{"compound": "HfZrO4", "space_group": "Pc", "system": "Sc on Hf's site next to Y on Zr's site, polar orthorhombic phase, Hf and Zr in alternate (001) planes, charge -1, spin 1/2, about C1 symmetry, nucleus: O with 1 Sc at 2.12 Å, 1 Hf at 2.17 Å and 1 Y at 2.37 Å, with the most spin", "method": "r²SCAN on HSE06 geometries", "remark": "this charge is never the stable one", "¹⁷O nuclear quadrupole coupling e²Qq/h [MHz]": -11.8, "N↑ − N↓ in the atom's Voronoi cell [electrons]": 0.685}
{"compound": "alpha-quartz SiO2", "space_group": "P3_221", "system": "S–Al defect pair (S(O)–Al(Si)), charge +1, C1 symmetry, atom: the defect's Al, with 4 O as neighbours", "method": "RPBE at r²SCAN's lattice", "remark": "the structure may be metastable in r2SCAN", "highest local vibrational mode (LVM) frequency with only this atom allowed to move [1/cm]": 629}
{"compound": "a layer of atomic F on the Al-terminated γ-TiAl(110) surface", "system": "indices of the four-atom cell, 4.4 F atoms/nm²", "method": "BEEF-vdW on rescaled rev-vdW-DF2 geometries", "remark": "the same calculation in rev-vdW-DF2 missed its lab check on pure metals", "average F adsorption energy referenced to gaseous HF less half a H2 molecule, negative if exothermic [eV]": -1.66}
{"compound": "m-ZrO2", "system": "Ti–Ga defect pair (Ti(Zr)–Ga(Zr)), charge 0, spin 1/2, about C1 symmetry, nucleus: Ga with 4 O at 1.90 to 1.99 Å, part of the defect, 2.61 Å from the atom with the most spin", "method": "PBEsol on HSE06 geometries", "remark": "a lower, rearranged state exists; the isotropic part lacks core polarization", "isotropic hyperfine parameter a(⁶⁹Ga) [MHz]": -26.9, "dipolar hyperfine coupling T(⁶⁹Ga) (A∥ = A_iso + 2T) [MHz]": 0.47}
{"compound": "isolated Bi atom adsorbed at the B-type ledge of Rh(111) (triangular microfacet geometry)", "method": "transition-state theory on RPBE with PBEsol's prefactor", "remark": "the same calculation in r2SCAN+rVV10 missed its lab check on barriers; the prefactor is assumed, and may be tenfold off", "per-path rate constant for interlayer exchange down the step at 25 °C [s⁻¹]": 110, "per-path rate constant for interlayer exchange down the step at 100 °C [s⁻¹]": 12000, "per-path rate constant for interlayer exchange down the step at 250 °C [s⁻¹]": 2.4e+06, "per-path rate constant for interlayer exchange down the step at 400 °C [s⁻¹]": 4.6e+07}
{"compound": "the gas-phase dissociation Cu(thd)2⁺ → Cu(thd) + thd⁺ (rearranged)", "system": "thd: 2,2,6,6-tetramethyl-3,5-heptanedionato", "method": "ωB97M-V//ωB97X-D3(BJ)", "remark": "not checked against measurements; a ground state's spin is unsure", "dissociation energy D_0 [eV]": 1.70}
{"compound": "GaP", "system": "F-on-P substitution, charge q = 0, off-site relaxation of F, quasi-interstitial beside the vacant site", "method": "HSE06 (partly with r²SCAN force constants) + T-matrix", "remark": "not checked against measurements", "first (lowest) phonon-scattering resonance frequency, from phase shifts, whether sharp or broad [THz]": 2.2}
{"compound": "alpha-Al2O3", "space_group": "R-3c", "system": "Tc on Al's site, charge +3, spin 1/2, about C1 symmetry, nucleus: Tc with 6 O at 1.76 to 1.97 Å, part of the defect and with the most spin", "method": "HSE06", "remark": "transition-metal guests' couplings missed their lab check; the orbital term is left out, and may be large", "⁹⁹Tc dipolar hyperfine constant b (A∥ = a + 2b) [MHz]": -135}
{"compound": "CH3NH* decomposition to CH3N* + H* on Ni2Al3(10-11)", "method": "non-spin-polarized r²SCAN+rVV10//rev-vdW-DF2", "remark": "the same calculation in rev-vdW-DF2 missed its lab check; these minima needn't be the lowest", "ETS − E_min, with min the local minimum just before the transition state [eV]": 1.226, "activation energy for the back reaction from the local minimum just after the saddle point [eV]": 0.663}
{"compound": "H interstitial in amorphous In-Al-Zn-O (In:Al:Zn = 3:1:2)", "system": "N = 154 atoms, sample 4", "method": "r²SCAN", "remark": "a learned potential made the glass; not checked against measurements", "mean ΔE over all O sites (reference: most stable form found), charge +1 [eV]": 0.99, "standard deviation of the energy over all O sites, charge +1 [eV]": 0.37}
{"compound": "(10-14) MgCl2 surface", "system": "ligand transfer Cl* + Si(CH3)3(NMe2) → NMe2* + SiCl(CH3)3, which hands NMe2 to a top Mg atom (originally bonded to 5 Cl), surface unit cell of 1.56 nm²", "method": "rev-vdW-DF2//r²SCAN+rVV10", "remark": "r2SCAN+rVV10 missed its lab check on barriers; includes a rearrangement after desorption", "effective barrier including desorption, defined as the largest rise from any state to a later state [eV]": 2.16}
{"compound": "TaF5* scission to TaF4* + F* on Si-terminated TaSi2 (10-12) precovered by 15.7 F nm⁻²", "system": "1.53 nm² surface supercell", "method": "harmonic transition-state theory on rev-vdW-DF2", "remark": "this method missed its lab check on clean surfaces' barriers; the surface itself rearranges; the layer rearranges into a lower form than its reference; an adsorbed state may be short-lived; it may split as it lands; the layer has a lower arrangement that the search missed; counts from the reactant's rearranged layer; the search may have missed a lower arrangement of the layer; may include a further rebuilding of the surface; may be too fast, as any rise to the separated fragments isn't counted", "log₁₀ of the forward rate constant kf (s⁻¹) at 200 °C": 6.2, "log₁₀ of the forward rate constant kf (s⁻¹) at 300 °C": 7.3, "log₁₀ of the forward rate constant kf (s⁻¹) at 400 °C": 8.0}
{"compound": "RhSi", "space_group": "Pnma", "system": "free-standing 1.28 nm thick (001) film, 16 atomic layers, both faces Si-terminated and cut 0.93 Å above the next Rh layer", "method": "PBEsol on rescaled r²SCAN geometries", "remark": "this method missed its lab check on elements' work functions", "workfunction ϕ [eV]": 4.76}
{"compound": "C_i near the Al2O3/4H-SiC(0001) interface", "system": "C-face 4H-SiC(000-1)/Al2O3 interface 2, 5.4 Å on the 4H-SiC side, 1 C + 2 Si coordination for charge +2, 4 Si coordination for charge -2", "method": "HSE06", "remark": "one site in one model", "net magnetic moment (spin only) in charge state +1 [μB]": 1, "shortest bond length of the C atom, to C, charge state +1 [Å]": 1.304, "IAO-based partial atomic charge on C at total charge +1 [e]": -0.54, "largest Hirshfeld atomic magnetic moment, on C, in charge state +1 [μB]": 0.45}
{"compound": "4H-SiC", "space_group": "P63mc", "system": "Cl on C's site next to interstitial N, 4H polytype, charge -1, spin 1/2, on the hexagonal site of C, about Cs symmetry, nucleus: Cl with 3 Si at 1.94 to 2.41 Å and 1 N at 2.16 Å, part of the defect, 1.94 Å from the atom with the most spin", "method": "PBEsol on HSE06 geometries", "remark": "the isotropic part lacks core polarization; in a test radical the isotropic part was over 25% off the all-electron value", "³⁵Cl isotropic HFCC [MHz]": 20.6, "b(³⁵Cl) (with A∥ = a + 2b) [MHz]": 3.39}
{"compound": "CoSi2", "space_group": "Fm-3m", "system": "randomly placed Cl atoms on Co sites, 2.9 per 100 lattice sites, or 9% of the Co sites, atoms at rest, averaged over directions", "method": "r²SCAN + Kubo-Greenwood on PBEsol geometries", "remark": "many defects may have changed form on relaxing", "residual resistivity ρ0 [uOhm cm]": 81.0, "specific residual resistivity of the defects ρ0/c [μΩ cm per % of sites]": 28}
{"compound": "single oxygen adatom on a bare RuAl(110) surface", "method": "RPBE", "remark": "the same calculation in r2SCAN+rVV10 missed its lab check on barriers", "minimum activation energy for surface diffusion by hopping [eV]": 0.614}
{"compound": "reaction Cu(P(CH3)3)(Cp)* → Cu(Cp)* + P(CH3)3* on Al-terminated θ-CuAl2(001) precovered with 15.9 Al per nm²", "system": "1.83 nm² surface supercell", "method": "RPBE//rev-vdW-DF2", "remark": "an adsorbed state may be short-lived", "activation energy from the adsorbed reactant [eV]": 0.47}
{"compound": "the reaction Al(CH3)2BrCl* → Al(CH3)BrCl* + CH3* on Al-terminated D023-ZrAl3(110)", "method": "optB88-vdW//rev-vdW-DF2", "remark": "this method puts whole depositions too far uphill", "reaction energy for separately adsorbed reactants and products [eV]": -0.37}
{"compound": "HCOOH* on tmm-precovered Ru(10-15) (2.2 tmm/nm²)", "system": "1.35 nm² cell, tmm: trimethylenemethane", "method": "optB88-vdW//rev-vdW-DF2", "remark": "the same calculation in rev-vdW-DF2 missed its lab check on clean surfaces; the layer rearranges into a lower form than its reference; an adsorbed state may be short-lived; the search may have missed a lower arrangement of the layer", "adsorption energy E_ads (negative = bound) [eV]": -1.29, "change in adsorption energy relative to the clean surface (positive = weaker binding) [eV]": 0.00}
{"compound": "barium- and tungsten-codoped HfO2, space group Pbcn (No. 60), cation-site fractions 6.25% Ba and 6.25% W", "system": "fully relaxed Hf28Ba2W2O64 supercell, one special quasi-random structure", "method": "r²SCAN+rVV10", "remark": "not checked against measurements", "energy relative to the polar orthorhombic Pca2_1 phase [meV per formula unit]": 7.8}
{"compound": "Zn2SnO4 (P4122):Al_Zn 6.25%, 1.5×10²¹ cm⁻³", "system": "neutral dopant in a periodic supercell, site coordinated by 6 O, undoped r2SCAN lattice parameters, site symmetry 2, without SOC", "method": "TASK on r²SCAN geometries", "remark": "not checked against measurements", "Fermi level referenced to the CBM in the charged, jellium-compensated undoped cell with as many conduction electrons [eV]": 1.301}
{"compound": "wurtzite GaN", "space_group": "P63mc", "system": "interstitial Ta, net spin 1 μB at charge +4 and 0 μB at charge +3, in a metastable form at charge +4", "method": "DD-r²SCAN", "remark": "the same atoms are lower as another defect; an unsure charge correction; such values missed their lab check", "vertical optical emission energy, conduction band to defect, charge +4 before capture [eV]": 1.94, "vertical photoionization energy for electron emission from charge state +3 [eV]": 3.45, "classical (Franck-Condon) emission energy for radiative hole capture at charge +3 [eV]": 0.24, "vertical photoionisation energy for hole release from charge state +4 [eV]": 1.75}
{"compound": "clean W(110) surface after addition of 1.2 O/nm²", "system": "recoil ejection of W from the surface, outward normal kick, W site with 10 W-W and 1 W-O bonds to the surface, 1.16 Å down from the uppermost atom, 0.85 nm² surface cell at 0 K", "method": "RPBE on r²SCAN geometries", "remark": "the same calculation in r2SCAN missed its lab check on differences between elements' cohesive energies; the free atom's calculated spin isn't the real one's", "unrelaxed binding energy of W (cost of removal as a neutral atom, all atoms fixed) [eV]": 9.54}